DFT results

Compound & Space group & System & Theory & Remark & Result \\
\hline
Ba3Ta2TiO9 & P-3m1 & - & r²SCAN & - & calculated band gap 0.0 eV \\
monoclinic Al$_{3}$Pd$_{7}$ & C2/m & - & r²SCAN & - & density of states within about 0.2 eV of the Fermi level 0.286 states/eV per atom \\
rhombohedral NiMn$_{3}$Ta$_{2}$ & R-3m & - & HSE12 & - & volume 13 Å³ per atom \\
monoclinic Pb$_{2}$SrO$_{2}$Cl$_{2}$ & C2/m & neutral Sr-on-Pb antisite defect, 28-atom cell, from the pure elements & r²SCAN+rVV10 & - & formation energy -3.8 eV \\
tetragonal ScGe$_{2}$TaO$_{8}$ & I-4m2 & neutral vacant Ge site (site 1 of 2), 24-atom cell & GGA-PBEsol & - & net spin moment of the cell 4 μB \\
Nb4V2C3 & - & (10-10) film, about 9 Å thick ({11-20} on the underlying hexagonal axes), with Ta for the outermost Nb & HSE & - & calculated band gap 0.0 eV \\
tetragonal CrV$_{2}$Ti & P4/mmm & neutral vanadium-on-Cr antisite defect, 32-atom cell, from the pure elements & HSE & doubtful: it includes the strain energy of another functional's geometry & formation energy -0.8 eV \\
orthorhombic ZnTiZr$_{4}$(010) slab & Cmmm & 12.9 Å film & r²SCAN+SOC & - & density of states within about 0.2 eV of the Fermi level 1.537 states/eV per atom \\
beta-NaFeO2-type zinc germanium nitride & - & - & GGA-PBEsol & - & mean electron effective mass 0.18 electron masses \\
tetragonal CaWO$_{4}$ (calcium tungstate) & I4$_{1}$/a & Sc atom occupying a W lattice site, 1 in 8 & r²SCAN+D3(BJ) & - & substitution energy 4.9 eV \\
Sr2YAgSe4 & P2/m & neutral Se interstitial, 32-atom cell & DD-RSH-CAM & - & calculated widest gap near the Fermi level 2.157 eV; calculated gap between filled and empty levels 2.157 eV \\
hexagonal Zn$_{6}$La$_{2}$Ge$_{3}$(10-10) slab & P-62m & 19.7 Å film & r²SCAN & - & calculated band gap 0.0 eV \\
rhombohedral InAu$_{2}$Mg$_{4}$ & R-3m & neutral native Mg interstitial, 28-atom cell, from the pure elements & GGA-PBEsol & - & formation energy 0.0 eV \\
SrAg7Zn5 & C2 & Ga substituting for Zn (next to 6 Ag and 4 Zn), 1 in 10 & HSE & doubtful: it includes the strain energy of another functional's geometry & substitution energy -0.1 eV \\
monoclinic GaInNAs(010) slab & Cm & 7.4 Å film & HSE & doubtful: it includes the strain energy of another functional's geometry & surface energy 0.2 J/m² \\
Zr6C3O2 & C2/m & - & HSE & doubtful: it includes the strain energy of another functional's geometry & formation energy -1.7 eV per atom \\